Calculations on AlMe3 adsorbed on InP(100)-(2×2), ending in P dimers with one H each (coverage 0.72 per nm², intact) with r²SCAN+rVV10 (remark: at best metastable, as a reacted form is lower in r2SCAN+rVV10) yield a min. d(Al–P), adsorbate Al to surface P of 2.51 angstrom and a largest Al-C bond length change upon adsorption of 0.053 angstrom.